BaBi2O4 (barium bismuth oxide) in P21/m / r²SCAN / net magnetic moment: 0.0 μB/atom
LiMgNiTeO6 in P1 / r²SCAN+U (remark: the magnetic order is undecided) / net magnetic moment: 0.1 μB/atom
intermetallic Sc4Hf6Co2Ni7 in P-1 / r²SCAN / net magnetic moment: 0.1 μB/atom
CrRhF6 (chromium rhodium fluoride) in R-3 / GGA-PBE / net magnetic moment: 0.4 μB/atom
CsNbSe3 (cesium niobium selenide) in Cmc21 / r²SCAN+rVV10 / net magnetic moment: 0.0 μB/atom
ilmenite-type calcium metaplumbate / GGA-PBE / net magnetic moment: 0.0 μB/atom
Fe3Co3RhAs (iron cobalt rhodium arsenide) in R-3m / r²SCAN / net magnetic moment: 2.0 μB/atom
K2NaAuH5 (potassium sodium gold hydride) in I4/mcm / r²SCAN / net magnetic moment: 0.0 μB/atom
Ba3CrS5 in P63/mcm / GGA-PBE / net magnetic moment: 0.0 μB/atom
LiNbN2 (lithium niobium nitride) in P63/mmc / r²SCAN / net magnetic moment: 0.0 μB/atom
CoRuSi2 (cobalt ruthenium silicide) in P21 / r²SCAN (remark: the magnetic order is undecided) / net magnetic moment: 0.0 μB/atom
Lu5Mn2O12 (lutetium manganese oxide) in C2/m / GGA-PBE / net magnetic moment: 0.0 μB/atom